hafnium carbide (P63mc, no. 186) by DFT (PBEsol) → volume 14.3 Å³ per atom
Co2AlO4 spinel by DFT (PBE) → energy of formation -1.52 eV per atom
CdHgSe2 (P-4m2, no. 115) by DFT (PBE) → bulk modulus 43 GPa
KBa4Sb3O (I4/mcm, no. 140), [001] axis strained uniaxially by +1% by MACE-MPA-0 (machine-learned potential) → volume 36.6 Å³ per atom